Simulation summary

Ho2NBr3 (space group C2/m); r2SCAN+rVV10; nearest-neighbour bond length d(Ho–N) 2.21 Å; nearest-neighbour bond length d(Ho–Br) 2.85 Å
ScRhZn2 (space group Pmmn); r²SCAN; shortest Zn–Zn bond length 2.65 Å; nearest-neighbour bond length d(Rh–Zn) 2.68 Å; nearest-neighbour bond length d(Sc–Rh) 2.73 Å